First-principles data

Calculations on Mg5SSeTe3 in R3m with PET-MAD-S 1.6 (machine-learned potential) yield a frequency of the lowest Γ-point optical mode (negative values denote imaginary frequencies) of 29.89 cm⁻¹. With PET-OMat-S (machine-learned potential), we obtain for V2IrC in R3m (+1% uniaxial strain along [11-20]) a frequency of the lowest Γ-point optical mode (negative values denote imaginary frequencies) of 119.9 cm⁻¹. With r²SCAN, we obtain for SnCu2Te3 in Imm2 (+1% (010) biaxial strain) a frequency of the lowest Γ-point optical mode (negative values denote imaginary frequencies) of 48.39 cm⁻¹. With GGA-PBEsol, we obtain for In5Pd2Sr in C2/m (with the lattice vectors of SrCu2In5) a frequency of the lowest Γ-point optical mode (negative values denote imaginary frequencies) of 48.24 cm⁻¹.